Calculations on tetragonal platinum monosulfide (PtS) (#131) (ε_biax = +0.75% in the (001) plane) with GGA-PBEsol yield an electron band mass of 1.09 m_0.
With rVV10, we obtain for monoclinic C8H6Se2 (#14) (2 GPa) (remark: doubtful: two programs disagree under rVV10) an electron band mass of 1.70 m_0.
With GGA-PBEsol, we obtain for baddeleyite-type hafnium dioxide (under +4.5% shear between [010] and [001]) an electron band mass of 1.30 m_0.
Calculations on PbSiO3 (Pmmn) with LMBJ yield an electron band mass of 0.51 m_0.
With r²SCAN, we obtain for rhombohedral ordered CdSnS1.5Se0.5 (#166) (remark: doubtful: the gap is so narrow that the bands may be inverted) an electron band mass of 0.19 m_0.
Calculations on KLiPb2S3 (Cm) with HSE yield an electron band mass of 0.64 m_0.
With MS2, we obtain for trigonal MgO6Sc2Sn (#164) an electron band mass of 0.53 m_0.
With SG4, we obtain for orthorhombic Ca3F2Sn (#63) (1.5 GPa) (remark: doubtful) an electron band mass of 0.44 m_0.
With LAK, we obtain for tetragonal Br5Cs2HfI (#107) (ε_biax = +1% in the (110) plane) (remark: doubtful) an electron band mass of 1.61 m_0.
With LDA, we obtain for monoclinic Cu3La2O6Y (#12) (remark: doubtful) an electron band mass of 0.64 m_0.
Calculations on orthorhombic scandium oxide fluoride (ScOF) (#59) with GLLB-SC (remark: doubtful) yield an electron band mass of 2.22 m_0.
Calculations on tetragonal N4Rb2TiW (#82) (ε_biax = +1% in the (001) plane) with r²SCAN yield an electron band mass of 0.57 m_0.